Within transition-state theory on r²SCAN+rVV10, the reaction O-H* + MoO2Cl2 → O-MoO2Cl* + HCl at a full inhibitor layer of butyl(dimethylamino)dimethylsilane (bound by SiMe2(nBu)(NMe2) + H* → SiC6H15* + C2H7N; 2.1 per nm²) on a-SiO2 with a surface OH coverage of 4.1 per nm² (surface cell area 1.45 nm², p = 10 Pa) (remark: not checked against measurements; one patch of a glass that a learned potential made; the slab has a lower form; with estimated vibrations) is found to have a log10 of the net turnover frequency in s⁻¹ at 250 °C, neglecting competing reactions of -4.3, a log10 of the net turnover frequency in s⁻¹ at 400 °C, neglecting competing reactions of -3.4 and a log10 of the net turnover frequency in s⁻¹ at 550 °C, neglecting competing reactions of -2.8.
Within transition-state theory on optB88-vdW//r²SCAN+rVV10, the reaction Hf(NMe2)4 → C8H23HfN4* + H* (by C-H scission; Hf(NMe2)4 = tetrakis(dimethylamido)hafnium) at a full inhibitor layer of trimethoxy(propyl)silane (bound by Si(nPr)(OMe)3 → SiC6H15O3* + ½ H2; 1.8 per nm²), less one molecule per cell, on clean Pt(111) surface (surface cell area 1.67 nm², p = 10 Pa) (remark: not checked against measurements; assumes that the H is carried off; with estimated vibrations) is found to have a log10 of the net turnover frequency in s⁻¹ at 150 °C, neglecting competing reactions of 1.9, a log10 of the net turnover frequency in s⁻¹ at 250 °C, neglecting competing reactions of 3.8 and a log10 of the net turnover frequency in s⁻¹ at 350 °C, neglecting competing reactions of 4.0.
The reaction C4H12NSi* + H2 → C4H13NSi + H* at a full inhibitor layer of bis(dimethylamino)dimethylsilane (bound by SiMe2(NMe2)2 + H* → SiC4H12N* + C2H7N; 3.1 per nm²) on a-Ta2O5 with a surface OH coverage of 4.7 per nm² (surface cell area 1.27 nm², p = 10 Pa) was studied in transition-state theory on optB88-vdW//r²SCAN+rVV10 (remark: r2SCAN+rVV10 missed its lab check on layers' densities and losses; from a constrained structure, not a true saddle; one patch of a glass that a learned potential made; the loss may only thin the layer; the slab has a lower form; with estimated vibrations), where its log10 of the net turnover frequency in s⁻¹ at 150 °C, neglecting competing reactions equals -27.0, its log10 of the net turnover frequency in s⁻¹ at 250 °C, neglecting competing reactions equals -21.1, its log10 of the net turnover frequency in s⁻¹ at 350 °C, neglecting competing reactions equals -17.1 and its log10 of the net turnover frequency in s⁻¹ at 450 °C, neglecting competing reactions equals -14.1.
Within transition-state theory on optB88-vdW//r²SCAN+rVV10, the reaction Mo(cht)(CO)3 → Mo(cht)(CO)2* + CO* (Mo(cht)(CO)3 = tricarbonyl(cycloheptatriene)molybdenum) at a full inhibitor layer of 3-hexyne (bound by hexyne → C6H9* + ½ H2; 3.3 per nm²), less one molecule per cell, on bare Mo(110) (1.54 nm² cell, gas at 10 Pa) (remark: not checked against measurements; a spectator ligand has slipped on or left its metal; from a constrained structure, not a true saddle; with estimated vibrations) is found to have a log10 of the net turnover frequency in s⁻¹ at 150 °C, neglecting competing reactions of 4.2, a log10 of the net turnover frequency in s⁻¹ at 250 °C, neglecting competing reactions of 4.1 and a log10 of the net turnover frequency in s⁻¹ at 350 °C, neglecting competing reactions of 3.8.
Within transition-state theory on r²SCAN+rVV10, the reaction O-H* + MoO2Cl2 → O-MoO2Cl* + HCl at a full inhibitor layer of ethanol (bound by EtOH + OH* → C2H5O* + H2O; 4.5 per nm²), less one molecule per cell, on m-ZrO2(-111) hydroxylated with 4.5 bridging OH nm⁻² (surface cell area 1.33 nm², p = 10 Pa) (remark: not checked against measurements; a higher saddle may lie on the way; an unconfirmed saddle; the separated products may be too high; with estimated vibrations) is found to have a log10 of the net turnover frequency in s⁻¹ at 250 °C, neglecting competing reactions of 4.2, a log10 of the net turnover frequency in s⁻¹ at 400 °C, neglecting competing reactions of 4.2 and a log10 of the net turnover frequency in s⁻¹ at 550 °C, neglecting competing reactions of 4.1.
The reaction Hf(NMe2)4 → Hf(NMe2)3* + NMe2* (Hf(NMe2)4 = tetrakis(dimethylamido)hafnium) at a full inhibitor layer of 1,3-dimethylimidazol-2-ylidene (bound by IMe → C5H7N2* + ½ H2; 3.4 per nm²) on clean W(110) surface (surface cell area 1.48 nm², p = 10 Pa) was studied in transition-state theory on r²SCAN+rVV10 (remark: not checked against measurements; the product can fall back, so it assumes a further step that takes 1 s; with estimated vibrations), where its log10 of the net turnover frequency in s⁻¹ at 150 °C, neglecting competing reactions equals -38.3, its log10 of the net turnover frequency in s⁻¹ at 250 °C, neglecting competing reactions equals -34.8 and its log10 of the net turnover frequency in s⁻¹ at 350 °C, neglecting competing reactions equals -32.3.
Within transition-state theory on rev-vdW-DF2//r²SCAN+rVV10, the reaction CH3O3S* + H* → MeSO3H at a full inhibitor layer of methanesulfonic acid (bound by MeSO3H + NH2* → CH3SO3* + NH3; 3.4 per nm²) on amorphous Si3N4 film surface with NH2 and NH site densities of 4.3 and 4.3 nm⁻², respectively (slab cell with a surface area of 1.16 nm²) (remark: r2SCAN+rVV10 missed its lab check on layers' densities and losses; a lower path may exist; its edge-sharing tetrahedra may be unusually reactive; one patch of a glass that a learned potential made; the loss may only thin the layer; the slab has a lower form) is found to have a log10 of the net turnover frequency in s⁻¹ at 150 °C, neglecting competing reactions of -28.3, a log10 of the net turnover frequency in s⁻¹ at 250 °C, neglecting competing reactions of -19.4, a log10 of the net turnover frequency in s⁻¹ at 350 °C, neglecting competing reactions of -13.4 and a log10 of the net turnover frequency in s⁻¹ at 450 °C, neglecting competing reactions of -9.1.
The reaction O-H* + HfCp(OMe)3 → O-Hf(OMe)3* + CpH (HfCp(OMe)3 = (cyclopentadienyl)trimethoxohafnium) on Cu native-oxide surrogate, Cu2O(100) with 5.6 bridging OH per square nanometer (surface cell area 1.43 nm², p = 10 Pa) was studied in transition-state theory on rev-vdW-DF2//r²SCAN+rVV10 (remark: this method missed its lab check on sticking probabilities; with estimated vibrations), where its log10 of the net turnover frequency in s⁻¹ at 150 °C, neglecting competing reactions equals -2.5, its log10 of the net turnover frequency in s⁻¹ at 250 °C, neglecting competing reactions equals -2.9, its log10 of the net turnover frequency in s⁻¹ at 350 °C, neglecting competing reactions equals -3.1 and its log10 of the net turnover frequency in s⁻¹ at 450 °C, neglecting competing reactions equals -3.2.
The reaction HfCl4 → HfCl3* + Cl* at a full inhibitor layer of (dimethylamino)trimethylsilane (bound by SiMe3(NMe2) → SiC5H14N* + ½ H2; 1.9 per nm²) on bare Ru(0001) (1.57 nm² cell, gas at 10 Pa) was studied in transition-state theory on optB88-vdW//r²SCAN+rVV10 (remark: not checked against measurements; from a constrained structure, not a true saddle; the inhibitors move aside, over an unknown barrier; the top may be a constrained point on the way into the layer; with estimated vibrations), where its log10 of the net turnover frequency in s⁻¹ at 150 °C, neglecting competing reactions equals -5.1, its log10 of the net turnover frequency in s⁻¹ at 250 °C, neglecting competing reactions equals -4.0 and its log10 of the net turnover frequency in s⁻¹ at 350 °C, neglecting competing reactions equals -3.3.
Within transition-state theory on r²SCAN+rVV10, the reaction [C4H10O3P]* + Ru(tmm)(CO)3 → [C4H10O3P]Ru(tmm)(CO)2* + CO (Ru(tmm)(CO)3 = tricarbonyl(trimethylenemethane)ruthenium) at a full inhibitor layer of butylphosphonic acid (bound by BuPO3H2 + H* → PC4H10O3* + H2; 5.1 per nm²) on Si(100)-(2×1), with one H on each dimer atom (1.18 nm² cell, gas at 10 Pa) (remark: not checked against measurements; from a constrained structure, not a true saddle; the final products' energy is unknown; with estimated vibrations) is found to have a log10 of the net turnover frequency in s⁻¹ at 150 °C, neglecting competing reactions of -64.7, a log10 of the net turnover frequency in s⁻¹ at 250 °C, neglecting competing reactions of -52.2 and a log10 of the net turnover frequency in s⁻¹ at 350 °C, neglecting competing reactions of -43.7.
The reaction C5H13O3Si* + H* → C5H14O3Si at a full inhibitor layer of trimethoxy(propyl)silane (bound by Si(nPr)(OMe)3 + H* → SiC5H13O2* + CH4O; 2.0 per nm²) on a-TiO2 with a surface OH coverage of 4.1 per nm² (slab cell with a surface area of 1.46 nm²) was studied in transition-state theory on optB88-vdW//r²SCAN+rVV10 (remark: r2SCAN+rVV10 missed its lab check on layers' densities and losses; one patch of a glass that a learned potential made; the loss may only thin the layer; with estimated vibrations), where its log10 of the net turnover frequency in s⁻¹ at 150 °C, neglecting competing reactions equals -10.8, its log10 of the net turnover frequency in s⁻¹ at 250 °C, neglecting competing reactions equals -4.9, its log10 of the net turnover frequency in s⁻¹ at 350 °C, neglecting competing reactions equals -0.9 and its log10 of the net turnover frequency in s⁻¹ at 450 °C, neglecting competing reactions equals 1.9.
Within transition-state theory on rev-vdW-DF2//r²SCAN+rVV10, the reaction RuCp2 → C10H9Ru* + H* (by C-H scission, on the surface's metal atoms; RuCp2 = bis(cyclopentadienyl)ruthenium) at a full inhibitor layer of butanal (bound by butanal → C4H7O* + ½ H2; 5.6 per nm²) on bare TiN(100) (1.78 nm² cell, gas at 10 Pa) (remark: not checked against measurements; from a constrained structure, not a true saddle; its electronic state is in doubt; the final products' energy is unknown; with estimated vibrations) is found to have a log10 of the net turnover frequency in s⁻¹ at 150 °C, neglecting competing reactions of -61.6, a log10 of the net turnover frequency in s⁻¹ at 250 °C, neglecting competing reactions of -49.8 and a log10 of the net turnover frequency in s⁻¹ at 350 °C, neglecting competing reactions of -41.7.
Within transition-state theory on ωB97M-V//r²SCAN+rVV10, the reaction SiMe3(NMe2) → SiMe3* + NMe2* (SiMe3(NMe2) = (dimethylamino)trimethylsilane) on bare amorphous Al2O3 surface (surface cell area 1.11 nm², p = 10 Pa) (remark: r2SCAN+rVV10 missed its lab check on sticking probabilities; one patch of a glass that a learned potential made; the product can fall back, so it assumes a further step that takes 1 s) is found to have a log10 of the net turnover frequency in s⁻¹ at 150 °C, neglecting competing reactions of 4.1, a log10 of the net turnover frequency in s⁻¹ at 250 °C, neglecting competing reactions of 3.7, a log10 of the net turnover frequency in s⁻¹ at 350 °C, neglecting competing reactions of 3.0 and a log10 of the net turnover frequency in s⁻¹ at 450 °C, neglecting competing reactions of 1.0.
Within transition-state theory on optB88-vdW//r²SCAN+rVV10, the reaction Hf(NMe2)4 → C8H23HfN4* + H* (by C-H scission; Hf(NMe2)4 = tetrakis(dimethylamido)hafnium) at a full inhibitor layer of aniline (bound by aniline + OH* → C6H6N* + H2O; 3.8 per nm²), less one molecule per cell, on Ru(0001) surface covered by disordered RuO2 with 3.8 OH/nm² (Ru native-oxide model) (surface cell area 1.57 nm², p = 10 Pa) (remark: not checked against measurements; its electronic state is in doubt; one patch of a glass that a learned potential made; the product can fall back, so it assumes a further step that takes 1 s; with estimated vibrations) is found to have a log10 of the net turnover frequency in s⁻¹ at 150 °C, neglecting competing reactions of -1.0, a log10 of the net turnover frequency in s⁻¹ at 250 °C, neglecting competing reactions of -4.2 and a log10 of the net turnover frequency in s⁻¹ at 350 °C, neglecting competing reactions of -6.5.
The reaction [C2H3O2]* + Ru(tmm)(CO)3 → [C2H3O2]Ru(tmm)(CO)2* + CO (Ru(tmm)(CO)3 = tricarbonyl(trimethylenemethane)ruthenium) at a full inhibitor layer of acetic acid (bound by AcOH + OH* → C2H3O2* + H2O; 5.7 per nm²), less one molecule per cell, on wurtzite CoO(0001) with 5.7 bridging OH per nm² (a model of cobalt's native oxide) (1.40 nm² cell, gas at 10 Pa) was studied in transition-state theory on HSE06-D3(BJ)//r²SCAN+rVV10 (remark: not checked against measurements; an unconfirmed saddle; with estimated vibrations), where its log10 of the net turnover frequency in s⁻¹ at 150 °C, neglecting competing reactions equals -27.9, its log10 of the net turnover frequency in s⁻¹ at 250 °C, neglecting competing reactions equals -22.8 and its log10 of the net turnover frequency in s⁻¹ at 350 °C, neglecting competing reactions equals -19.3.
The reaction Hf(MeCp)2Me(OMe) → Hf(MeCp)2(OMe)* + Me* (Hf(MeCp)2Me(OMe) = methoxo(methyl)bis(methylcyclopentadienyl)hafnium) at a full inhibitor layer of 3-hexyne (bound by hexyne → C6H9* + ½ H2; 2.7 per nm²) on bare Cu(111) (1.48 nm² cell, gas at 10 Pa) was studied in transition-state theory on rev-vdW-DF2//r²SCAN+rVV10 (remark: not checked against measurements; a product has no bond to the surface, and might desorb; an unconfirmed saddle; the inhibitors move aside, over an unknown barrier; with estimated vibrations), where its log10 of the net turnover frequency in s⁻¹ at 150 °C, neglecting competing reactions equals -28.8, its log10 of the net turnover frequency in s⁻¹ at 250 °C, neglecting competing reactions equals -24.6 and its log10 of the net turnover frequency in s⁻¹ at 350 °C, neglecting competing reactions equals -22.9.